First-principles data

the Ta-terminated rock-salt TaN(111) / bcc W(110) junction, listed from the bottom up, matched at 5:6 surface cells, strained by up to 1%, each crystal's close-packed rows turned from the last one's by 19° by LAK + Landauer transport (remark: the same calculation in r2SCAN missed its lab check on sharp joins of pure metals; an idealized interface) => AR 2.00 fΩ m², average reflection probability for electrons incident from the lower TaN 80.1 %, mean electron reflectance for downward incidence from the upper W 53.5 %, areal Landauer conductance 0.3331 ×10¹⁵ S/m²
the Σ61 (11 1 0)[001] symmetric tilt grain boundary in bcc Mo by r²SCAN + Landauer transport (remark: this method missed its lab check; may not be converged) => AR 0.321 fΩ m², mean probability of electron backscattering at the interface 28.5 %, areal Landauer conductance 0.8873 ×10¹⁵ S/m²
Σ33 (554)[1-10] symmetric tilt grain boundary in fcc Al by LAK + Landauer transport (remark: the same calculation in r2SCAN missed its lab check) => AR 0.306 fΩ m², mean probability of electron backscattering at the interface 29.5 %, areal Landauer conductance 0.9643 ×10¹⁵ S/m²
Σ3 [1-10] (7 7 -11)/(-5 -5 13) asymmetric tilt boundary in fcc copper by LAK + Landauer transport (remark: the same calculation in r2SCAN missed its lab check; a lower structure may exist) => AR 0.117 fΩ m², mean electron reflection probability for incidence from the (7 7 -11) grain 11.1 %, mean electron reflection probability for incidence from the (-5 -5 13) grain 12.2 %, areal Landauer conductance 0.9951 ×10¹⁵ S/m²